r2SCAN ΔSCF predicts that an In atom (neighbours O at 2.11, 2.13, 2.15, 2.15 and 2.19 Å; H at 1.95 Å; nearest metal In at 2.98 Å; 1.95 Å from the defect) at an O vacancy holding two H (charge +2; as one H on metal and a hydroxyl; the missing O was bonded to 4 In; nearest metals In at 2.1 Å, In at 2.3 Å, In at 2.5 Å, In at 2.6 Å and Ga at 3.3 Å) in amorphous In-Ga-Zn oxide (In:Ga:Zn = 4:1:1) (remark: not checked against measurements; a learned potential made the glass; without the cell's charged background, about 0.2 eV higher per unit of positive charge) has a core-level In 3d binding-energy shift (relative to its element's mean in the defect-free film) of 0.19 eV. rev-vdW-DF2 predicts that substitutional Pd on the Si site 4.5 Å below the Mo/Si-terminated (110) surface of tetragonal MoSi₂ (remark: this method missed its lab check on pure metals) has a substitution energy (Pd taken from solid Pd, Si returned to solid Si) of 2.25 eV. HSE06 ΔSCF gives a Hf atom (bonded to 1 H at 1.95 Å and 7 O at 2.02 to 2.35 Å; bonded to the added H; 1.0 Å into the orthorhombic HfO2 from the interface) at interstitial H (charge -1; 1.1 Å into the orthorhombic HfO2 from the interface) in a stack of o-phase HfO₂(100) on an amorphous SiO₂ layer (remark: atoms' shifts narrowly missed their lab check; one small model of the interface; the frozen core made Hf's shifts 21% too large in test molecules) a core-level Hf 4f binding-energy shift (relative to the mean line inside the orthorhombic HfO2 without the defect) of -0.61 eV. TASK gives an O vacancy in the interfacial region between an amorphous Al₂O₃ film and the SnO(001) substrate (2.8 Å from the interface 2 plane, in SnO, coordinated to 4 Sn) (remark: one site in one model; not converged with the cell's size; the same calculation in HSE06 missed its lab check) an effective correlation energy U (charge +1) of 0.07 eV.